Calculated properties

Task: estimate the r2SCAN+rVV10 result for GaIn₂Na (space group Pnma).
Answer: D_calc 5.66 g/cm^3, energy relative to competing phases 21 meV per atom, E_coh 2.53 eV atom⁻¹ and density of states at the Fermi energy 0.33 per eV per atom

Task: estimate the r²SCAN result for TmMnGe (space group Pnma).
Answer: D_calc 8.57 g/cm^3, energy relative to competing phases -17 meV per atom and density of states at the Fermi energy 0.56 per eV per atom

Q: What does vdW-DF3-opt2 give for Cs₂N₂Cl (space group C2/m)?
A: The D_calc is 3.51 g/cm^3, the energy relative to competing phases is 34 meV per atom and the density of states at the Fermi energy is 0.54 per eV per atom.

Q: What does r²SCAN give for rutile germanium dioxide (space group P4₂/mnm)?
A: The D_calc is 6.22 g/cm^3, the energy relative to competing phases is -472 meV per atom and the E_coh is 5.00 eV atom⁻¹.
Experimentally, it has a density of 6.279 g/cm³ (rutile structure, 298 K) and a cohesive energy of 340.9 kcal/mol (rutile).

Q: What does r2SCAN+rVV10 give for Ba3Si2B6O16 (space group P-1)?
A: The D_calc is 4.29 g/cm^3, the energy relative to competing phases is -18 meV per atom and the E_coh is 6.71 eV atom⁻¹.

Q: What does r2SCAN+U give for NiSO4 (space group Pnma)?
A: The D_calc is 3.89 g/cm^3 and the energy relative to competing phases is 8 meV per atom.
As measured, NiSO4 (orthorhombic (I), Cmcm) has a density of 4.01 g/cm³ (X-ray density, X-ray diffraction).

Task: estimate the r²SCAN result for Th3B2C3 (space group P2/m).
Answer: D_calc 9.66 g/cm^3, energy relative to competing phases 4 meV per atom, E_coh 7.17 eV atom⁻¹ and density of states at the Fermi energy 0.30 per eV per atom
In experiments on it, the density is 9.94 g/cm³ (from unit cell).

Q: What does r2SCAN+U give for CrAuO₄ (space group P-1)?
A: The D_calc is 7.56 g/cm^3 and the energy relative to competing phases is 143 meV per atom.